r2SCAN with HSE06 band edges gives Mg on the In site (MgIn) in Mg$_{2}$InSbN$_{4}$ [Pmn2$_{1}$, no. 31] (Δμ from equilibrium with the host's decomposition products) an energy of defect formation with the Fermi level at the gap centre of 0.96 eV.
r2SCAN+rVV10 with HSE06 band edges gives As replacing S (AsS) in Zn$_{2}$P$_{2}$S$_{6}$ [C2/m, no. 12] (Wyckoff site 8j, x = 0.25, y = 0.33, z = 0.25, optimal growth conditions for forming the defect) (remark: further charges may be stable) an energy of defect formation with the Fermi level at the gap centre of 1.30 eV.
r2SCAN+rVV10 with HSE06 band edges predicts that interstitial S in 1T-HfS2 [P-3m1] (in the growth that favours it most) has an energy of defect formation with the Fermi level at the gap centre of 1.64 eV.
r2SCAN with HSE06 band edges gives interstitial Li in MgSeO3 [Pnma] (in the growth that favours it most) (remark: further charges may be stable) an energy of defect formation with the Fermi level at the gap centre of 3.36 eV.